First-principles data

Q: What does HISS give for Mg3Sr2O5 in No. 71 (+0.8% uniaxial deformation along [001]) (remark: without LO-TO splitting)?
A: The top zone-centre optical mode is 614 1/cm.

Q: What does r2SCAN+D3(BJ) give for H6O2ICl in No. 160 ((0001) in-plane biaxial strain of -3%) (remark: without LO-TO splitting)?
A: The top zone-centre optical mode is 3032 1/cm.